DFT results

Within r²SCAN, TaW5Nb2 (I4/mmm, no. 139) is found to have an electronic density of states near the Fermi level (within about 0.2 eV) of 0.459 states/eV per atom.

ordered CaPd2Si0.5Ge0.5P (Amm2, no. 38) was studied in vdW-DF-cx, where its electronic density of states near the Fermi level (within about 0.2 eV) equals 0.421 states/eV per atom.

Within vdW-DF3-opt1, SrGa2Bi (P4/mmm) is found to have an electronic density of states near the Fermi level (within about 0.2 eV) of 0.505 states/eV per atom.

Within WC, BaZnCd3 (I4mm, no. 107) is found to have an electronic density of states near the Fermi level (within about 0.2 eV) of 0.699 states/eV per atom.

ordered HgS0.5Te0.5 (R3m, no. 160) was studied in r²SCAN, where its electronic density of states near the Fermi level (within about 0.2 eV) equals 0.063 states/eV per atom.

TaRhNiCu (I-4m2) was studied in PBEsol, where its electronic density of states near the Fermi level (within about 0.2 eV) equals 0.453 states/eV per atom, its mean Fermi velocity ⟨v_F⟩ equals 4.691 10⁵ m/s, its Hill-averaged shear modulus G_H equals 90.81 GPa, its Hill Young's modulus E_H equals 242.2 GPa, its single-crystal elastic constant C11 equals 299.7 GPa and its single-crystal elastic constant C12 equals 207.7 GPa.

Within HISS, Rh2NiSb (I4/mmm) is found to have an electronic density of states near the Fermi level (within about 0.2 eV) of 0.233 states/eV per atom, a spin polarisation in the vicinity of the Fermi level of -6.61 % and a maximum site-projected spin moment of 1.253 Bohr magnetons.

AuAs (I4/mmm) was studied in LAK, where its electronic density of states near the Fermi level (within about 0.2 eV) equals 0.329 states/eV per atom and its mean Fermi velocity ⟨v_F⟩ equals 11.38 10⁵ m/s.

Within r²SCAN+rVV10, Ba2Zn2SiPb (P-6m2, no. 187) (+0.75% shear strain between [1-100] and [11-20]) is found to have an electronic density of states near the Fermi level (within about 0.2 eV) of 0.277 states/eV per atom, a strain energy E_s of 0.180 meV atom⁻¹ and a τ of 0.242 GPa.

ThCr2Si2-type SrCo2Si2 (+1% biaxial strain in the (001) plane, other dimensions held) was studied in r²SCAN+rVV10, where its electronic density of states near the Fermi level (within about 0.2 eV) equals 0.389 states/eV per atom, its strain energy E_s equals 3.031 meV atom⁻¹ and its mean in-plane stress σ_∥ (positive = tensile) equals 2.840 GPa.

Within HSE06, NbZn (P2_1/m, no. 11) (on the lattice of MoZn) is found to have an electronic density of states near the Fermi level (within about 0.2 eV) of 0.453 states/eV per atom.

Within vdW-DF2, LaPt2Si (R-3m, no. 166) is found to have an electronic density of states near the Fermi level (within about 0.2 eV) of 0.596 states/eV per atom and a mean Fermi velocity ⟨v_F⟩ of 5.481 10⁵ m/s.

Within LDA, Ca3Ir2Au (P4/mmm, no. 123) (remark: doubtful) is found to have an electronic density of states near the Fermi level (within about 0.2 eV) of 0.339 states/eV per atom.

NbNiCo4 (F-43m) was studied in r²SCAN, where its electronic density of states near the Fermi level (within about 0.2 eV) equals 1.147 states/eV per atom, its spin polarisation in the vicinity of the Fermi level equals -58.29 % and its maximum site-projected spin moment equals 1.775 Bohr magnetons.

Within r²SCAN+rVV10, Ti (P6/mmm) is found to have an electronic density of states near the Fermi level (within about 0.2 eV) of 0.833 states/eV per atom and a mean Fermi velocity ⟨v_F⟩ of 2.178 10⁵ m/s.

Within r²SCAN+D3(BJ)-ATM, orthorhombic Cu3Ge (-1.5% uniaxial strain along [001]) is found to have an electronic density of states near the Fermi level (within about 0.2 eV) of 0.253 states/eV per atom, a strain energy E_s of 0.827 meV atom⁻¹ and a σ_uniaxial (tensile > 0) of -1.684 GPa.

Within r²SCAN, TiNbMoZn (P4mm, no. 99) (-3% uniaxial strain along [001], other dimensions held) is found to have an electronic density of states near the Fermi level (within about 0.2 eV) of 0.765 states/eV per atom, a mean Fermi velocity ⟨v_F⟩ of 3.057 10⁵ m/s, a strain energy E_s of 10.61 meV atom⁻¹ and a σ_uniaxial (tensile > 0) of -7.599 GPa.

SrLaTi2O6 (I-42m, no. 121) was studied in r²SCAN-L, where its electronic density of states near the Fermi level (within about 0.2 eV) equals 0.303 states/eV per atom.

SnCdSeTe (Pmn21) was studied in TASK, where its electronic density of states near the Fermi level (within about 0.2 eV) equals 0.084 states/eV per atom.

Nb2CSi (Pmm2) was studied in r²SCAN, where its electronic density of states near the Fermi level (within about 0.2 eV) equals 0.680 states/eV per atom, its mean Fermi velocity ⟨v_F⟩ equals 2.592 10⁵ m/s, its direction-averaged ω_p equals 3.364 eV and its direction-averaged ρλ equals 16.83 10⁻¹⁶ Ω m².

Within HSE06, BaRh2Sb2 (I4/mmm, no. 139) is found to have an electronic density of states near the Fermi level (within about 0.2 eV) of 0.473 states/eV per atom.

WVN (C2/m) was studied in v2-sregTM, where its electronic density of states near the Fermi level (within about 0.2 eV) equals 0.577 states/eV per atom.

Within r²SCAN+SOC, Sr4ZnTl (P4/mmm, no. 123) is found to have an electronic density of states near the Fermi level (within about 0.2 eV) of 0.765 states/eV per atom.

Sb2O2Te (I4/mmm) was studied in HSE06, where its electronic density of states near the Fermi level (within about 0.2 eV) equals 0.050 states/eV per atom.

Within r²SCAN, Au (Fm-3m) (-3% uniaxial strain along [001]) is found to have an electronic density of states near the Fermi level (within about 0.2 eV) of 0.270 states/eV per atom, a mean Fermi velocity ⟨v_F⟩ of 14.31 10⁵ m/s, a direction-averaged ω_p of 9.153 eV, an intraband plasma frequency ω_p (E ∥ ab) of 9.167 eV, a c-axis Drude plasma frequency of 9.125 eV and a direction-averaged ρλ of 8.490 10⁻¹⁶ Ω m². In the lab, unstrained Au (Fm-3m) shows a plasma energy of 8.83 eV (optical constants), a plasma energy of 8.6 eV (Drude fit to optical data) and a plasma energy of 9.03 eV.

ordered ScTe0.5Se1.5 (P-4m2, no. 115) was studied in PBEsol+SOC, where its electronic density of states near the Fermi level (within about 0.2 eV) equals 0.236 states/eV per atom.

Within PBEsol, RhPdZnGa (F-43m, no. 216) is found to have an electronic density of states near the Fermi level (within about 0.2 eV) of 0.462 states/eV per atom, a mean Fermi velocity ⟨v_F⟩ of 5.105 10⁵ m/s, a direction-averaged ω_p of 5.784 eV and a direction-averaged ρλ of 10.97 10⁻¹⁶ Ω m².

Sn2GeSi (Pmm2) (-2.25% uniaxial strain along [010], other dimensions held) was studied in r²SCAN, where its electronic density of states near the Fermi level (within about 0.2 eV) equals 0.039 states/eV per atom, its strain energy E_s equals 5.513 meV atom⁻¹ and its σ_uniaxial (tensile > 0) equals -2.729 GPa.

Within PBEsol, MnSi4 (Im-3m, no. 229) is found to have an electronic density of states near the Fermi level (within about 0.2 eV) of 0.693 states/eV per atom, a spin polarisation in the vicinity of the Fermi level of -24.01 % and a maximum site-projected spin moment of 0.872 Bohr magnetons.

B4N2AsP (Pm, no. 6) (at 4.5 GPa) was studied in r²SCAN+rVV10, where its electronic density of states near the Fermi level (within about 0.2 eV) equals 0.017 states/eV per atom.

Within WC, Cu3Ni3Sn2 (Fmmm, no. 69) (+3% biaxial strain in the (100) plane) is found to have an electronic density of states near the Fermi level (within about 0.2 eV) of 0.575 states/eV per atom.

Within PBEsol+SOC, B20 CrGe (P2_13, no. 198) is found to have an electronic density of states near the Fermi level (within about 0.2 eV) of 0.972 states/eV per atom, a maximum site-projected spin moment of 0.771 Bohr magnetons and a magnitude of the largest atomic orbital magnetic moment of 0.007 Bohr magnetons.